the reaction O3* → O2* + O* on Rh(111) precovered with 4.0 Cl per nm², 1.01 nm² cell by rev-vdW-DF2 (remark: this method missed its lab check on clean surfaces' barriers; a stray imaginary mode, so a lower structure may lie near; any barrier to entering the layer is left out; no saddle was found on the path) => highest energy on the proposed pathway, relative to the vapour-phase reactant -2.36 eV
the reaction Al(C2H5)3* → Al(C2H5)2* + C2H5* on Al-terminated Ni2Al3(10-11) by RPBE//rev-vdW-DF2 (remark: no saddle, as the path falls straight to the products; a reactant or product has no intact minimum) => highest energy on the proposed pathway, relative to the vapour-phase reactant -0.32 eV
reaction Mo(CH2CHCH2)Cp(CO)2* → Mo(CH2CHCH2)Cp(CO)* + CO* on Mo(110) precovered with 11.4 H per nm², slab cell with a surface area of 1.75 nm² by optB88-vdW//rev-vdW-DF2 (remark: the same calculation in rev-vdW-DF2 missed its lab check on clean surfaces' barriers; the barrier may be far too high, as the top wasn't joined to the reactant; no saddle, as the path falls straight to the products) => highest energy on the proposed pathway, relative to the vapour-phase reactant -2.44 eV
*Si3H8 decomposition to *SiH3SiH2 + *SiH3 over the Si-terminated (10-12) facet of TaSi2 already covered by 15.7 F adatoms per nm², slab cell with a surface area of 1.53 nm² by r2SCAN+rVV10//rev-vdW-DF2 (remark: the same calculation in rev-vdW-DF2 missed its lab check on clean surfaces' barriers; the layer has a lower arrangement that the search missed; the surface itself rearranges; counts from the reactant's rearranged layer; the search may have missed a lower arrangement of the layer; may include a further rebuilding of the surface; no saddle, and the path may rise further) => highest energy on the proposed pathway, relative to the vapour-phase reactant 2.36 eV
the reaction SiI3CH3* → SiI2CH3* + I* on Si-terminated HfSi(210) (axes b < c < a) by rev-vdW-DF2 (remark: this method missed its lab check; it probably has a faster way to split; no saddle was found on the path; the top lies below the separated reactants or products) => highest energy on the proposed pathway, relative to the vapour-phase reactant -2.44 eV
reaction PtF6* → PtF5* + F* on Si-terminated PtSi(011) (axes b < a < c) precovered with 3.8 CH3 per nm², slab cell with a surface area of 1.58 nm² by optB88-vdW//rev-vdW-DF2 (remark: the same calculation in rev-vdW-DF2 missed its lab check on clean surfaces' barriers; any barrier to entering the layer is left out; no saddle, as the path falls straight to the products; further bonds break past the saddle; the top lies below the separated reactants or products) => highest energy on the proposed pathway, relative to the vapour-phase reactant -7.20 eV
dissociation of adsorbed CH3Br into adsorbed CH3 and Br on the Hf/N-terminated HfN(100) surface by optB88-vdW//rev-vdW-DF2 (remark: the same calculation in rev-vdW-DF2 missed its lab check; no saddle, as the path falls straight to the products; a reactant or product has no intact minimum) => highest energy on the proposed pathway, relative to the vapour-phase reactant -0.87 eV
reaction Sc(MeCp)3* → Sc(MeCp)2* + (MeCp)* on Al/Sc-terminated Al3Sc(111) precovered with 6.9 H per nm², slab cell with a surface area of 2.03 nm² by optB88-vdW//rev-vdW-DF2 (remark: the same calculation in rev-vdW-DF2 missed its lab check on clean surfaces' barriers; the barrier may be too high, as the path starts above the reactants' lowest state; the surface itself rearranges; the search may have missed a lower arrangement of the layer; any barrier to entering the layer is left out; no saddle was found on the path) => highest energy on the proposed pathway, relative to the vapour-phase reactant -0.89 eV